monoclinic AsCu5Pt6 (C2/m) by DFT-r2SCAN => atomic volume 14.0 Å³ per atom